DFT results

Task: estimate the r2SCAN+rVV10 result for the reaction O-[C4H12NSi]* + Hf(NMe2)4 → O-Hf(NMe2)3* + [C4H12NSi]NMe2 (Hf(NMe2)4 = tetrakis(dimethylamido)hafnium) at a full inhibitor layer of bis(dimethylamino)dimethylsilane (bound by SiMe2(NMe2)2 + H* → SiC4H12N* + C2H7N; 1.7 per nm²) on amorphous HfO2 with 6.7 OH per nm² (1.19 nm² cell) (remark: an unconfirmed saddle; one patch of a glass that a learned potential made; other bonds change too).
Answer: TS bond length of the reacting Si–N pair 2.74 Å, TS bond length of the reacting Hf–O pair 2.34 Å, TS bond length of the reacting Si–O pair 1.66 Å and TS bond length of the reacting Hf–N pair 2.15 Å

Q: What does r2SCAN+rVV10 give for the reaction O-[C8H11O2Si]* + HfCp(NMe2)3 → O-Hf(C5H5)(NMe2)2* + [C8H11O2Si]NMe2 (HfCp(NMe2)3 = (cyclopentadienyl)tris(dimethylamido)hafnium) at a full inhibitor layer of trimethoxy(phenyl)silane (bound by SiPh(OMe)3 + H* → SiC8H11O2* + CH4O; 2.1 per nm²), less one molecule per cell, on OH-terminated amorphous SiO₂ (4.1 OH nm⁻²) (1.45 nm² cell) (remark: an unconfirmed saddle; one patch of a glass that a learned potential made; the reference layer relaxed to a lower form; the slab has a lower form)?
A: The TS bond length of the reacting Si–N pair is 1.85 Å, the TS bond length of the reacting Hf–O pair is 2.31 Å, the TS bond length of the reacting Si–O pair is 2.22 Å and the TS bond length of the reacting Hf–N pair is 2.31 Å.